First-principles data

Task: estimate the PBEsol result for a neutral Si-on-Sn antisite in Zr5Sn3Si (P63/mcm) (36-atom cell, from the pure elements).
Answer: formation energy E_f -0.10 eV

Task: estimate the MACE-MPA-0 (machine-learned potential) result for a neutral interstitial hydrogen atom in NbWMo2C2 (#4) (24-atom supercell, elemental reference states).
Answer: formation energy E_f -0.16 eV